Simulation summary

Formula & Functional & Result \\
\hline
elementary Sb diffusion step along Si(2+)-O-Si(2+) at the interface between (001) silicon and SiO$_2$ (model A, across site 14, bridge angle 142°, strain -5.0%) & PET-MAD (a learned potential) & defect formation energy relative to the atom in c-Si 3.38 eV; activation barrier E$_a$ for the diffusion jump 0.233 eV \\
atomic oxygen on the Ru(0001) surface following a 30 L O$_2$ exposure at 400 K & kinetic Monte Carlo on r2SCAN (VASP, hop ceiling: 20) & surface coverage of O atoms 0.46 ML \\
(10-11) ruthenium grain boundary containing an interstitial sulfur impurity in cavity 2 & r²SCAN & E$_{seg}$ per defect -1.29 eV; γ$_{GB}$ -1.00 J m⁻²; grain boundary excess volume 1.09 angstrom; specific resistance γ$_R$ 0.6729 fΩ m² \\
atomic oxygen on the W(110) surface following a 1000 L O$_2$ exposure at 350 K & kinetic Monte Carlo on PET-MAD (a learned potential) & surface coverage of O atoms 0.75 ML \\
Si hopping along O-Sn(for Si⁴⁺)-O at a rough Si(001)/SiO2 interface (around 25: Si-O-Si 146° and 135°) & PET-MAD (a learned potential) & defect formation energy relative to the atom in c-Si 2.68 eV; hop reaction energy (E$_{FS}$ − E$_{IS}$) -1.28 eV \\
S for Ge in plane 3 (site 3, with 1 Ti, 1 Ge and 2 Si as neighbours) at a contact of amorphous Ti0.62(Si,Ge)0.38 on Si0.5Ge0.5, sample 3 & HSE06 (VASP, unrelaxed) & segregation energy relative to the bulk -1.71 eV; n-SBH change -0.822 eV \\
the insertion of Ga(PH2) into H3Ge-Cl & ωB97M-V (Psi4, basis: jun-cc-pV(Q+d)Z) & E$_{bind}$ of the complex 21.64 kJ/mol; ΔE‡_ins 45.33 kJ/mol; energy of reaction -130.72 kJ/mol \\
substitutional As on Si site 4 of plane 2, with 4 Si nearest neighbors, in sample 2 of an amorphous Mo$_{0.33}$Si$_{0.67}$ contact to Si & PET-MAD (a learned potential, unrelaxed) & segregation energy relative to the bulk -0.104 eV \\
atomic oxygen on a -1.3% strained Re(0001) surface & r2SCAN (VASP, free layers: 2, k points: 12, layers: 4) & oxygen adsorption energy (θ = 1/4 ML) -3.63 eV; O adsorption energy (θ = 1/4 → 1/2 ML) -3.49 eV; adsorption-induced work-function shift ΔΦ at θ = 1/4 ML 0.08 eV; perpendicular O vibrational frequency at 1/4 ML 576 cm-1 \\
S hopping along Si⁴⁺-O-Si⁴⁺ in amorphous SiO2, model E (across 42: Si-O-Si 151°) & PET-MAD (a learned potential) & defect formation energy relative to the atom in c-Si 3.13 eV; activation barrier E$_a$ for the diffusion jump 0.0492 eV \\
substitutional Se on Si site 2 of plane 3, with 4 Si nearest neighbors, in sample 21 of an amorphous Ti$_{0.50}$Si$_{0.50}$ contact to Si & HSE06 + spin-orbit coupling & segregation energy relative to the bulk -1.51 eV; n-SBH change -0.624 eV \\
atomic oxygen on a +2% strained Au(111) surface & HSE06 (our DFT code) & oxygen adsorption energy (θ = 1/4 ML) 0.272 eV; adsorption-induced work-function shift ΔΦ at θ = 1/4 ML 0.70 eV \\